DFT results

According to rev-vdW-DF2, the reaction MoBr3* → MoBr2* + Br* on Si-terminated Mo3Si(110) has a Mo-Br distance in the transition state (breaking bond) of 4.12 Å, a magnitude of the transition state's imaginary frequency (rigid slab) of 18 cm-1, a net Bader charge on the adsorbate in the transition state of -0.88 e and a zero-point correction to the forward barrier of -0.01 eV. At the rev-vdW-DF2 level, MoBr2* + H* → MoBr* + HBr* on Si-terminated tetragonal MoSi2(112) shows a Mo-Br distance in the transition state (breaking bond) of 3.69 Å, a Br-H distance in the transition state (forming bond) of 1.51 Å, a magnitude of the transition state's imaginary frequency (rigid slab) of 27 cm-1, a net Bader charge on the adsorbate in the transition state of -0.14 e and a zero-point correction to the forward barrier of -0.06 eV. According to rev-vdW-DF2, the reaction Mo(NH2)Br3* → Mo(NH2)Br2* + Br* on Mo/N-terminated β-Mo2N(001) has a Mo-Br distance in the transition state (breaking bond) of 3.46 Å, a magnitude of the transition state's imaginary frequency (rigid slab) of 31 cm-1, a net Bader charge on the adsorbate in the transition state of -1.22 e and a zero-point correction to the forward barrier of -0.02 eV.